Calculated properties

Calculations on a freestanding 1.8 nm (111) film of rhodium aluminide in Pm-3m (21 atomic planes, top and bottom surfaces terminated by aluminum) with PBEsol on rescaled r²SCAN geometries yield a density of states at the Fermi level of 0.306 states/(eV atom). With r²SCAN+rVV10, we obtain for the etch step (*O)2SiF2 + HCl(g) + H2O(g) → (*O)SiClF2 + *OH + H2O(g) (HCl breaking the Si-O back bond, with H2O as the proton's relay) on hydroxylated α-quartz SiO2(0001) (9.7 geminal silanols/nm²) (1.44 nm² surface cell) (remark: a lower adsorbed state, with the proton already passed, may exist; the saddle covers only a later part of the step) a ZPE correction to E_a (adsorbed state → TS) of 0.09 eV. Calculations on NH2O⁻-mediated Si–O bond scission in the SiO2 model cluster SiF3-OSi(OH)3 in water (1 M etchant, 3 more waters treated explicitly, associative channel) with PBE0-D3(BJ)/SMD//B3LYP-D4 (remark: this method missed its lab check) yield a ΔG of the reactant complex vs. separated reactants (25 °C) of -41.3 kJ mol⁻¹, a ΔG at 25 °C from the separated reactants to the first transition state (Si–O bond formation with hydrogen transfer) of -28.0 kJ mol⁻¹, a ΔG for forming the first intermediate, an adduct, from the separate reactants at 25 °C of -76.4 kJ mol⁻¹, a Gibbs free energy of the second intermediate (adduct) relative to the separated reactants at 25 °C of -53.9 kJ mol⁻¹, a G_rel of the 3rd intermediate (adduct, T = 25 °C, zero at isolated reactants) of -83.4 kJ mol⁻¹ and a relative Gibbs free energy of transition state 4 at 25 °C (Si–O bond cleavage and H transfer, separated reactants = 0) of -33.2 kJ mol⁻¹. Calculations on a freestanding (110)-oriented rutile TiO2 (P42/mnm) film 4 cation layers thick (no adsorbates) with r²SCAN+rVV10 (remark: not checked against measurements; these methods wrongly put other TiO2 phases below rutile) yield a relative energy E_rel (bulk P42/mnm rutile = 0) of 248.9 meV per cation.